Computed values

When tetragonal chromium(II) oxide (CrO) [P4₂/mmc] (ε_biax = -2.4% in the (001) plane) is calculated with SCAN0, the largest single-site spin moment (m_max) is 3.481 μ_B.

We ran PET-OMat-S (machine-learned potential) on tetragonal La₂Ru₂GaSi [P4mm] and found that its incompressibility is 57 GPa.